Sr3Ta2O8 [R-3m] by r2SCANh => high-frequency dielectric constant ε∞ 3.24, lowest zone-center optical phonon frequency -100 1/cm, maximum zone-center phonon frequency with LO-TO splitting 929 1/cm
Ba2MoO4 [I4/mmm, tetragonal] by DFT-r2SCAN => shear modulus μ 59 GPa, elastic modulus 154 GPa
TeOF2 [P21, monoclinic] by r2SCAN+rVV10 => electron Fröhlich coupling constant α 5.44, binding energy of the large electron polaron 284.2 meV, hole Fröhlich coupling constant α 6.85, average LO phonon energy 49 meV, static dielectric constant ε0 in the Fröhlich polaron model 11.8
MgSc2S3 [I4/mmm, tetragonal] by DFT-r2SCAN => shear modulus μ 63 GPa, elastic modulus 155 GPa
LaAuO [P4/nmm] by DFT-r2SCAN => formation energy -2.4 eV atom⁻¹
GeV3O9 [Cc, monoclinic] by r2SCAN+U (remark: the magnetic order is undecided) => maximum local moment m_max 0.57 μB, Js 0.06 T, E(lowest non-FM order) − E(FM) 1 meV per magnetic atom
Li2HgSiO4 [I-42m, tetragonal] by DFT-HSE06 => computed band gap 2.8 eV
LiAsTeO6 [P-31c] by DFT-r2SCAN => cell volume per atom 11 Å³ per atom
BaCu2O2 [I41/amd, tetragonal], temperature: 150 by Boltzmann equation in the hybrid HSE06 => average κL at 150 K (HSE06, BTE) 4.91 W m-1 K-1, lowest principal lattice thermal conductivity (LTC) at 150 K from an HSE06 phonon BTE calculation 3.59 W m-1 K-1, lattice thermal conductivity anisotropy ratio κ_max/κ_min at 150 K (BTE, HSE06) 1.55, phonon ⟨Γ/ω⟩ at 150 K (HSE06, BTE) 2.09 %, relative weight of the Wigner coherence term in κ_lat at 150 K (BTE with the HSE06 hybrid functional) 4.84 %
Y3AlO6 [Cmc21, orthorhombic] by phonons at Γ and the response to a field (r2SCAN) => εs (AMSET input) 13.2, effective polar optical phonon energy ħω_po 68 meV
(001) LaEr2Si4 surface [Immm, orthorhombic] by DFT-r2SCAN => E_vac − EF 2.6 eV
CuIn3Sb2Te2 [P-4m2, tetragonal], carriers: electrons by DFT-HSE06 => HSE06 minimum same-k energy spacing from the lowest conduction band to the next near the conduction band minimum (up to 5 eV) 1.39 eV
HgZn2Se3 [Cc, monoclinic] by AMSET without the carriers' screening of phonons (r2SCAN's bands fitted to HSE06's, with spin-orbit coupling) => Fröhlich scattering fraction for electrons in the impurity-free crystal at 600 K 97 %, n-type power factor anisotropy at 600 K (AMSET, best-axis peak over worst-axis value at the same doping) 1.0, n-type PF_max at 600 K (AMSET, best axis) 3.7 μW/(cm K²), σ (AMSET, ne = 10¹⁹ cm⁻³, T = 600 K) 210 S/cm, μe (n = 10¹⁹ cm⁻³, 600 K, AMSET) 131 cm²/Vs
Th3C2O [Immm, orthorhombic] by r2SCAN+rVV10 => magnetization M 0.0 μB per atom
BaPdGa6 [P4/mmm, tetragonal] by DFT-r2SCAN => ρ 6.80 g/cm^3, decomposition energy ΔEd (compound minus competing phases) -6 meV atom⁻¹, cohesive energy (E_coh) 3.40 eV atom⁻¹, N(EF) 0.29 per eV per atom
VSb6O12 [R-3, rhombohedral] by DFT-r2SCAN => formation energy -1.5 eV atom⁻¹